Within r2SCAN ΔSCF on r2SCAN+rVV10 geometries, an O atom (bonded to O and 2 Zn of the surface) of adsorbed atomic O on hydroxylated (0001) surface of wurtzite ZnO with 5.6 bridging OH groups per nm² (adsorbate coverage of 0.92 per nm²) (remark: the slab has an unscreened polarization field; a bond of the surface opens; less sure, as electrons probably drifted into a level that the hole pulls down) is found to have a final-state (screening) part of the O 1s shift (relative to the substrate's own line) of 0.61 eV.
Within r2SCAN ΔSCF, the Vac_Ge–Hᵢ center in α-quartz GeO₂ (P3₁21) (charge -3, atom: O with 1 Ge at 1.69 Å, 1.5 Å from the defect) (remark: such values missed their lab check) is found to have a final-state (screening) part of the O 1s shift (relative to the perfect crystal) of -0.23 eV.
Within PBEsol ΔSCF on HSE06 geometries, an O atom (bonded to 3 Al at 1.76 to 1.87 Å; 3.2 Å from the defect's centre; 5.0 Å into the amorphous Al2O3 from the interface) at an O vacancy (charge 0; 2.8 Å into the amorphous Al2O3 from the interface) in a stack of overlayer of Al₂O₃ on (001)-oriented In₀.₅Ga₀.₅As terminated by arsenic atoms (remark: atoms' shifts narrowly missed their lab check; one small model of the interface; the alloy is an ordered stand-in) is found to have a final-state (screening) part of the O 1s shift (relative to the mean line inside the amorphous Al2O3 without the defect) of -0.10 eV.